{"formula": "YScIn₂N₄", "sg": "R3̄m", "case": "O_N defect (next to 3 In and 3 Sc), 1 in 16", "xc": "MACE-MPA-0 (machine-learned potential)", "ΔE_sub [eV]": -2.77}
{"formula": "WSTe", "sg": "R3m", "case": "two-dimensional crystal, 1 layer", "xc": "optB88-vdW", "cleaving energy [J/m²]": 0.50}
{"formula": "TaNiAl2", "sg": "I-4m2", "xc": "DFT-LDA", "remark": "without LO-TO splitting", "highest optical phonon frequency at Γ [cm-1]": 384}
{"formula": "alpha-Na₂MgPb", "case": "(101̄0)-oriented surface, 4.5 Å film", "xc": "SevenNet-l3i5+D3(BJ) (machine-learned potential)", "surface energy per unit area [J/m²]": 0.54}
{"formula": "In₅Al₃P₄As₄", "sg": "P1", "case": "Sn_In defect (site 2 of 5), 1 in 10", "xc": "PET-OMat-S (machine-learned potential)", "ΔE_sub [eV]": 0.48}
{"formula": "NaMoO₂", "sg": "R3̄m", "case": "(112̄0)-oriented surface, 5.6 Å film", "xc": "PET-OMAD-S (machine-learned potential)", "surface energy per unit area [J/m²]": 0.94}
{"formula": "CaB₂C₂", "sg": "I4/mcm", "xc": "GGA-PBE", "mean atomic volume [Å3/atom]": 10.7}
{"formula": "HfZrO4", "sg": "P21/m", "case": "(010) surface, 7.1 Å film", "xc": "DFT-LDA", "calculated bandgap energy [eV]": 3.33}
{"formula": "MoSTe", "sg": "P3̄m1", "case": "neutral Vac_S defect, under -0.8% of biaxial strain in the (0001) plane (on the ordered crystal's own axes), 24-atom cell", "xc": "DFT-LDA", "remark": "doubtful", "net magnetic moment of the simulation cell (spin only) [μ_B]": 0.000}
{"formula": "Cd₃SeS₂", "sg": "Cmc2₁", "xc": "PET-OMat-S (machine-learned potential)", "mean atomic volume [Å3/atom]": 27.4}
{"formula": "HfTa₂Si₆", "sg": "C222", "case": "(001)-oriented surface, 13.3 Å film", "xc": "WC", "remark": "doubtful: it includes the strain energy of another functional's geometry", "surface energy per unit area [J/m²]": 2.62}
{"formula": "Mo₂Se₃Te", "sg": "Cm", "xc": "GGA-PBE", "remark": "doubtful", "effective mass of electrons [m_e]": 0.51}